Computed values

r2SCAN ΔSCF on r2SCAN+rVV10 geometries gives a Si atom (in Cl3Si; bonded to 3 Cl, and to 2 Ru of the surface) of the adsorbed product of the step Si2Cl6 → SiCl3* + SiCl3* (SiCl3 = trichlorosilyl) on (2×2)-O/Ru(0001) (0.25 ML, hcp hollow) (coverage 0.99 per nm²) (remark: its lab check passed, but had no case like this; the product may have lower forms) a core-level Si 2p3/2 binding energy (from the Fermi level, calibrated to one measured line) of 101.65 eV.
PBEsol ΔSCF on r2SCAN+rVV10 geometries predicts that a surface Si atom (bonded to Si and 4 Ti, and to Ti of the adsorbate; 0.1 Å below the adsorbate-free surface's top heavy atom; one of 2 alike) beside intact adsorbed TiF4 on clean C54 TiSi2(001) surface (coverage 0.64 per nm²) (remark: its lab check passed, but had no case like this; the thin slab distorts; the surface is metastable, as it has a lower form) has a core-level Si 2p3/2 binding energy (from the Fermi level, calibrated to one measured line) of 99.13 eV and a core-level Si 2p3/2 binding-energy shift (relative to the substrate's own line) of -0.03 eV.
r2SCAN ΔSCF on r2SCAN+rVV10 geometries predicts that a Si atom (in HISi; bonded to H and I, and to 2 O of the surface) of reacted SiH2I2 (split into H3IO2Si (with H2O2 from the slab, with no bond to the surface), H (on Ge) and I (on Ge)) on Ge(100)-(2×1) with one OH and one H coadsorbed on each dimer in a non-alternating arrangement along the row (coverage 0.78 per nm²) (remark: its lab check passed, but had no case like this; other products may be lower) has a core-level Si 2p3/2 binding energy (from the vacuum level of the adsorbate-free surface, calibrated to one measured line) of 106.84 eV.
PBEsol ΔSCF on r2SCAN+rVV10 geometries gives a Si atom (in Cl2Si; bonded to 2 Cl, and to 3 N of the surface) of the adsorbed product of the step SiCl3* → SiCl2* + Cl* (earlier: Si2Cl6 dissociates at its bond to SiCl3; SiCl3 = trichlorosilyl) on pristine (0001) facet of β-phase Si3N4 (coverage 0.67 per nm²) (remark: its lab check passed, but had no case like this; the surface is metastable, as it has a lower form; the product may have lower forms) a core-level Si 2p3/2 binding energy (from the vacuum level of the adsorbate-free surface, calibrated to one measured line) of 108.84 eV and a core-level Si 2p3/2 binding-energy shift (relative to the substrate's own line) of 2.11 eV.
r2SCAN ΔSCF on r2SCAN+rVV10 geometries predicts that a surface Si atom (bonded to Si and 2 Ge, and to C of the adsorbate; 0.4 Å below the adsorbate-free surface's top heavy atom) beside reacted AlMe2Cl (split into CH3AlCl (on Ge and Si) and CH3 (on Si)) on uncovered (100) face of Si0.5Ge0.5, reconstructed into asymmetric dimers with primitive (2×2) periodicity (coverage 0.82 per nm²) (remark: its lab check passed, but had no case like this; one random arrangement of the alloy; other products may be lower) has a core-level Si 2p3/2 binding energy (from the vacuum level of the adsorbate-free surface, calibrated to one measured line) of 104.43 eV, a core-level Si 2p3/2 binding-energy shift (relative to the substrate's own line) of 0.22 eV, an initial-state part of the Si 2p3/2 shift (relative to the substrate's own line) of 0.01 eV and a final-state (screening) part of the Si 2p3/2 shift (relative to the substrate's own line) of 0.21 eV.
r2SCAN ΔSCF on r2SCAN+rVV10 geometries predicts that a Si atom (in C2H8NSi; bonded to 2 H and N, and to O of the surface) of reacted SiH3(NMe2) (split into C2H8NSi (on O) and H (on Si)) on surface of dried amorphous SiO2, with exposed Si atoms under strain and 1.4 free OH per square nanometre (coverage 0.69 per nm²) (remark: its lab check passed, but had no case like this; one small patch, and a learned potential made the glass; the surface is metastable, as it has a lower form; other products may be lower) has a core-level Si 2p3/2 binding energy (from the vacuum level of the adsorbate-free surface, calibrated to one measured line) of 107.30 eV, a core-level Si 2p3/2 binding-energy shift (relative to the substrate's own line) of -1.51 eV, an initial-state part of the Si 2p3/2 shift (relative to the substrate's own line) of -1.33 eV and a final-state (screening) part of the Si 2p3/2 shift (relative to the substrate's own line) of -0.18 eV.
PBEsol ΔSCF on r2SCAN+rVV10 geometries gives a surface Si atom (bonded to 3 C, and to Cl of the adsorbate; 0.1 Å below the adsorbate-free surface's top heavy atom; one of 2 alike) beside reacted SiH2Cl2 (split into ClH2Si (on C and Si) and Cl (on Si)) on bare 4H-polytype SiC(11-20) (coverage 0.93 per nm²) (remark: its lab check passed, but had no case like this; other products may be lower) a core-level Si 2p3/2 binding energy (from the vacuum level of the adsorbate-free surface, calibrated to one measured line) of 105.87 eV and a core-level Si 2p3/2 binding-energy shift (relative to the substrate's own line) of 0.30 eV.
PBEsol ΔSCF on r2SCAN+rVV10 geometries gives a Si atom (in Cl4Si2; bonded to Cl and Si, and to 2 O of the surface) of the adsorbed product of the step O-H* + O-Si(SiCl3)Cl2* → (O)2Si(SiCl3)Cl* + HCl (earlier: Si2Cl6 binds at O-H and loses Cl as HCl; SiCl3 = trichlorosilyl) on Si(100)-(2×1) with one OH and one H coadsorbed on each dimer in a non-alternating arrangement along the row (coverage 0.85 per nm²) (remark: its lab check passed, but had no case like this; the surface is metastable, as it has a lower form; the product may have lower forms) a core-level Si 2p3/2 binding energy (from the vacuum level of the adsorbate-free surface, calibrated to one measured line) of 106.66 eV and a core-level Si 2p3/2 binding-energy shift (relative to the substrate's own line) of 2.95 eV.
r2SCAN ΔSCF on r2SCAN+rVV10 geometries gives a Si atom (bonded to 2 N and 2 C) of intact adsorbed SiMe2(NMe2)2 on hydroxylated anatase TiO2(001) at a terminal OH coverage of 4.7 nm⁻² (coverage 0.78 per nm²) (remark: its lab check passed, but had no case like this; the real surface's full reconstruction is left out; at best metastable, as a reacted form is lower) a core-level Si 2p3/2 binding energy (from the vacuum level of the adsorbate-free surface, calibrated to one measured line) of 106.13 eV.
r2SCAN ΔSCF on r2SCAN+rVV10 geometries gives a Si atom (in H5Si2; bonded to 3 H and Si) of reacted Si2H6 (split into H5Si2 (on Hf and O) and H (on Hf)) on bare m-HfO2(001) surface (coverage 0.95 per nm²) (remark: its lab check passed, but had no case like this; the surface is metastable, as it has a lower form; other products may be lower) a core-level Si 2p3/2 binding energy (from the vacuum level of the adsorbate-free surface, calibrated to one measured line) of 106.05 eV.
PBEsol ΔSCF on r2SCAN+rVV10 geometries predicts that a Si atom (in C4H13N2Si; bonded to H and 2 N, and to Ti of the surface) of the adsorbed product of the step SiH(NMe2)3 → SiH(NMe2)2* + NMe2* on bare TiN(100) (coverage 0.86 per nm²) (remark: its lab check passed, but had no case like this; the program warned about the relaxation's electronic state; the product may have lower forms; the hole is probably overscreened in this small cell) has a core-level Si 2p3/2 binding energy (from the Fermi level, calibrated to one measured line) of 100.22 eV.
PBEsol ΔSCF on r2SCAN+rVV10 geometries predicts that a Si atom (in Cl3Si; bonded to 3 Cl, and to Zn of the surface) of the adsorbed product of the step SiCl3* → SiCl2* + Cl* (earlier: Si2Cl6 dissociates at its bond to SiCl3; SiCl3 = trichlorosilyl) on bare wurtzite ZnO(10-10) (coverage 0.75 per nm²) (remark: its lab check passed, but had no case like this; the product may have lower forms) has a core-level Si 2p3/2 binding energy (from the vacuum level of the adsorbate-free surface, calibrated to one measured line) of 107.01 eV.
PBEsol ΔSCF on r2SCAN+rVV10 geometries gives a Si atom (bonded to H and 3 Cl, and to O of the surface) of intact adsorbed SiHCl3 on bare MgO(100) (coverage 0.71 per nm²) (remark: its lab check passed, but had no case like this; a bond of the surface opens) a core-level Si 2p3/2 binding energy (from the vacuum level of the adsorbate-free surface, calibrated to one measured line) of 106.96 eV.
PBEsol ΔSCF on r2SCAN+rVV10 geometries gives a Si atom (in C8H21N2Si; bonded to 2 H and 2 N, and to 2 W of the surface) of reacted SiH2(NEt2)2 (split into C8H21N2Si (on W) and H (on W)) on adsorbate-free W (110) facet (coverage 0.67 per nm²) (remark: its lab check passed, but had no case like this; other products may be lower) a core-level Si 2p3/2 binding energy (from the Fermi level, calibrated to one measured line) of 100.66 eV.
r2SCAN ΔSCF on r2SCAN+rVV10 geometries predicts that a Si atom (in H3NSi3; bonded to H, N and Si, and to 3 Ta of the surface; one of 2 alike) of reacted trisilylamine (split into H3NSi3 (on Ta) and 6 × H (on Ta)) on adsorbate-free Ta (110) facet (coverage 0.81 per nm²) (remark: its lab check passed, but had no case like this; other products may be lower) has a core-level Si 2p3/2 binding energy (from the Fermi level, calibrated to one measured line) of 99.70 eV.
RPBE ΔSCF on r2SCAN+rVV10 geometries gives a surface Si atom (bonded to 4 Ni, and to Cl and Nb of the adsorbate; 0.2 Å above the adsorbate-free surface's top heavy atom) beside reacted NbCl5 (split into Cl3Nb (on Ni and Si), Cl (on Si) and Cl (on Ni and Si)) on clean NiSi(010) slab (Miller indices referred to the Pnma cell with b shortest) (coverage 0.89 per nm²) (remark: its lab check passed, but had no case like this; the thin slab distorts; the surface is metastable, as it has a lower form; other products may be lower) a core-level Si 2p3/2 binding energy (from the Fermi level, calibrated to one measured line) of 99.59 eV and a core-level Si 2p3/2 binding-energy shift (relative to the substrate's own line) of -0.09 eV.
PBEsol ΔSCF on r2SCAN+rVV10 geometries predicts that a Si atom (in a molecule with no bond to the surface; bonded to 2 H and 2 N) of intact adsorbed SiH2(NHtBu)2 on hydroxylated α-Al2O3(0001) (15.3 bridging OH/nm²) (coverage 0.73 per nm²) (remark: its lab check passed, but had no case like this) has a core-level Si 2p3/2 binding energy (from the vacuum level of the adsorbate-free surface, calibrated to one measured line) of 105.45 eV.
r2SCAN ΔSCF on r2SCAN+rVV10 geometries predicts that a Si atom (bonded to 3 C and Cl) of intact adsorbed SiMe3Cl on clean (110)-oriented InP surface (coverage 0.68 per nm²) (remark: its lab check passed, but had no case like this) has a core-level Si 2p3/2 binding energy (from the vacuum level of the adsorbate-free surface, calibrated to one measured line) of 106.64 eV.
PBEsol ΔSCF on r2SCAN+rVV10 geometries predicts that a surface Si atom (bonded to 3 O, and to O of the adsorbate; 1.9 Å below the adsorbate-free surface's top heavy atom) beside reacted CF3COOH (inserted into a surface Si-N bond) on amorphous Si2N2O (NH2: 1.7 nm⁻², OH: 3.4 nm⁻², NH: 3.4 nm⁻²) (coverage 0.85 per nm²) (remark: its lab check passed, but had no case like this; one small patch, and a learned potential made the glass; the surface is metastable, as it has a lower form; other products may be lower) has a core-level Si 2p3/2 binding energy (from the vacuum level of the adsorbate-free surface, calibrated to one measured line) of 107.27 eV and a core-level Si 2p3/2 binding-energy shift (relative to the substrate's own line) of 0.81 eV.
r2SCAN ΔSCF on r2SCAN+rVV10 geometries gives a Si atom (bonded to 2 N and 2 C) of intact adsorbed SiMe2(NMe2)2 on bare Cu(100) (coverage 0.99 per nm²) (remark: its lab check passed, but had no case like this; the hole is probably overscreened in this small cell) a core-level Si 2p3/2 binding energy (from the Fermi level, calibrated to one measured line) of 102.01 eV.
r2SCAN ΔSCF on r2SCAN+rVV10 geometries predicts that a Si atom (in F3Si; bonded to 3 F, and to O of the surface) of reacted SiF4 (split into F3Si (on Ga and O) and F (on Ga)) on bare β-Ga2O3(010) (coverage 0.73 per nm²) (remark: its lab check passed, but had no case like this; the surface is metastable, as it has a lower form; other products may be lower) has a core-level Si 2p3/2 binding energy (from the vacuum level of the adsorbate-free surface, calibrated to one measured line) of 110.29 eV.